DFT results

r2SCAN on HSE06 geometries run on rutile titanium(IV) oxide [P42/mnm], Cr substituting for Ti, charge +1, spin 1/2, about C1 symmetry, nucleus: Cr with 6 O at 1.62 to 2.25 Å, part of the defect and with the most spin finished: integrated spin magnetization in the atom's Voronoi volume = 1.100 electrons